Simulation summary

Within DFT (PBEsol), randomly placed interstitial C atoms in CoSi in P213 (6.2 per 100 lattice sites, begun with parallel moments) (remark: the interstitials may not be on their most stable site; a cell changed shape, which a film might not allow; not fully relaxed) is found to have a site-averaged absolute magnetic moment of 0.00 μB and a largest absolute magnetic moment on any atom of 0.01 μB.
A random distribution of Mo on the Cu sublattice of Cu in Fm-3m (12.0 per 100 lattice sites, begun with parallel moments) was studied in r2SCAN on PBEsol geometries (remark: this functional tends to overestimate metals' moments; relaxed without spin), where its site-averaged absolute magnetic moment equals 0.01 μB and its largest absolute magnetic moment on any atom equals 0.54 μB.
amorphous Ni60Al15C25 (melt-quenched, begun with parallel moments) was studied in r2SCAN on PBEsol geometries (remark: some light atoms bonded to each other; this functional tends to overestimate metals' moments; a learned potential made the glass), where its average absolute local moment equals 0.00 μB and its largest magnitude of a site magnetic moment equals 0.00 μB.
Site-exchange disorder in Al2Ti in Cmmm (long-range order parameter 0.74, where 1 is ordered and 0 random, begun with parallel moments) was studied in LDA on PBEsol geometries (remark: relaxed without spin), where its site-averaged absolute magnetic moment equals 0.00 μB and its largest absolute magnetic moment on any atom equals 0.00 μB.